Computed values

ordered BaAl0.5In0.5SnH in Pm
functional: PBEsol
energy of mixing from BaInSnH and BaAlSnH in the P3m1 structure: 1.895 meV/atom

ordered BaAl0.75In0.25SnH in P3m1
functional: r2SCAN
energy of mixing from BaInSnH and BaAlSnH in the P3m1 structure: 1.173 meV/atom